Crystal  Space group  System  Functional  Remark  Result
A15 Ti<sub>3</sub>Sb  -  dilute Bi impurity  DFT (r2SCAN)  it replaces Sb; with a chemical potential of -1.78 eV for the replaced atom  heat of solution from its element -0.72 eV
CrNiP  Pnma  dilute Al solute  DFT (r2SCAN)  it replaces P; with a chemical potential of -1.84 eV for the replaced atom  heat of solution from its element -0.16 eV
LuNi<sub>4</sub>B  P6/mmm  dilute Cu impurity  DFT (r2SCAN)  it replaces Ni; with a chemical potential of -0.3 eV for the replaced atom  heat of solution from its element -0.35 eV
Y2RhSi2  C2/m  dilute Zr solute  DFT (r2SCAN)  it replaces Y; with a chemical potential of -0.77 eV for the replaced atom  heat of solution from its element -0.61 eV
hcp elemental erbium  -  dilute Mn impurity  DFT (r2SCAN)  it replaces Er; 4f moments left out  heat of solution from its element 0.59 eV; heat of solution at saturation 0.76 eV; change of volume -16.3 Å³ per solute atom; solute moment -4.4 μB
Zr<sub>5</sub>Te<sub>4</sub>  I4/m  dilute Mn impurity  DFT (r2SCAN)  it replaces Zr; with a chemical potential of -0.33 eV for the replaced atom  heat of solution from its element 0.83 eV
NbPd2  Immm  dilute Ir solute  DFT (r2SCAN)  it replaces Pd; with a chemical potential of -0.63 eV for the replaced atom  heat of solution from its element -0.69 eV
monostrontium ruthenate  Pnma  dilute Te impurity  DFT (r2SCAN)  it replaces Ru; with a chemical potential of -1.27 eV for the replaced atom  heat of solution from its element -0.10 eV
V<sub>8</sub>C<sub>7</sub>  P4<sub>3</sub>32  dilute barium at the vanadium position  DFT (r2SCAN)  with a chemical potential of -1.21 eV for the replaced atom  heat of solution from its element 8.07 eV
gamma′-Cu<sub>3</sub>Al  -  dilute Sc impurity  DFT (r2SCAN)  it replaces Al; with a chemical potential of -0.69 eV for the replaced atom  heat of solution from its element -0.28 eV
Mn<sub>7</sub>Pd<sub>9</sub>  I4/mmm  dilute Sc impurity  DFT (r2SCAN)  it replaces Mn; with a chemical potential of -0.88 eV for the replaced atom  heat of solution from its element -1.99 eV
Nb3Si  I-4  dilute As solute  DFT (r2SCAN)  it replaces Si; with a chemical potential of -1.97 eV for the replaced atom  heat of solution from its element -2.24 eV
Pd16S7  I-43m  dilute W solute  DFT (r2SCAN)  it replaces Pd; with a chemical potential of -0.08 eV for the replaced atom  heat of solution from its element 0.37 eV
eta-AuSn<sub>4</sub>  Ccce  dilute Mn impurity  DFT (r2SCAN)  it replaces Sn; with a chemical potential of 0.0 eV for the replaced atom  heat of solution from its element 0.04 eV
Ba<sub>2</sub>In  Pnma  dilute Cu impurity  DFT (r2SCAN)  it replaces In; with a chemical potential of -1.0 eV for the replaced atom  heat of solution from its element 0.41 eV
NiPt3  P4/mmm  dilute Sn solute  DFT (r2SCAN)  it replaces Pt; with a chemical potential of -0.03 eV for the replaced atom  heat of solution from its element -1.00 eV
L10 MnIr  P4/mmm  dilute Mo solute  DFT (r2SCAN)  it replaces Mn; with a chemical potential of -0.91 eV for the replaced atom  heat of solution from its element -0.19 eV
Pt2Te3  R-3m  dilute Sc solute  r2SCAN+rVV10  it replaces Te; with a chemical potential of -0.52 eV for the replaced atom  heat of solution from its element -1.76 eV
tau-manganese aluminum  -  dilute S impurity  DFT (r2SCAN)  it replaces Al; with a chemical potential of -0.6 eV for the replaced atom  heat of solution from its element 0.64 eV
Ti<sub>7</sub>SiN<sub>8</sub>  Fm-3m  dilute Y impurity  DFT (r2SCAN)  it replaces Si; with a chemical potential of 0.0 eV for the replaced atom  heat of solution from its element -3.19 eV
hafnium indium carbide MAX phase  -  dilute Sc impurity  DFT (r2SCAN)  it replaces Hf; with a chemical potential of -0.94 eV for the replaced atom  heat of solution from its element -0.73 eV
Y<sub>5</sub>Si<sub>4</sub>  Pnma  dilute Ti impurity  DFT (r2SCAN)  it replaces Y; with a chemical potential of -0.44 eV for the replaced atom  heat of solution from its element -0.24 eV
hexagonal Mn<sub>3</sub>Sn  -  dilute Zn impurity  DFT (r2SCAN)  it replaces Mn; with a chemical potential of 0.0 eV for the replaced atom  heat of solution from its element 0.09 eV
CeRhAl  Pnma  dilute Cu impurity  DFT (r2SCAN)  it replaces Rh; with a chemical potential of -1.78 eV for the replaced atom  heat of solution from its element -0.32 eV
Ta<sub>2</sub>Ge  Pnma  dilute P impurity  DFT (r2SCAN)  it replaces Ge; with a chemical potential of -0.87 eV for the replaced atom  heat of solution from its element -1.84 eV
delta-hafnium(III) nitride  -  dilute Ru impurity  DFT (r2SCAN)  it replaces Hf; with a chemical potential of -1.16 eV for the replaced atom  heat of solution from its element 3.51 eV
B20 CoSi  P213  dilute Ta solute  DFT (r2SCAN)  it replaces Si; with a chemical potential of -0.96 eV for the replaced atom  heat of solution from its element 0.55 eV
SrPdSn<sub>3</sub>  I4mm  dilute Mn impurity  DFT (r2SCAN)  it replaces Pd; with a chemical potential of -1.14 eV for the replaced atom  heat of solution from its element 0.43 eV
tetragonal Mo5Si3  I4/mcm  dilute Ca solute  DFT (r2SCAN)  it replaces Mo; with a chemical potential of -0.31 eV for the replaced atom  heat of solution from its element 1.59 eV
YMoC2  Pnma  dilute Si solute  DFT (r2SCAN)  it replaces C; with a chemical potential of 0.0 eV for the replaced atom  heat of solution from its element 1.58 eV
Co2Si  Pnma  dilute P solute  DFT (r2SCAN)  it replaces Si; with a chemical potential of -0.96 eV for the replaced atom  heat of solution from its element -1.00 eV
Ti3TaN4  Pm-3m  dilute In solute  DFT (r2SCAN)  it replaces Ta; with a chemical potential of -1.56 eV for the replaced atom  heat of solution from its element 2.59 eV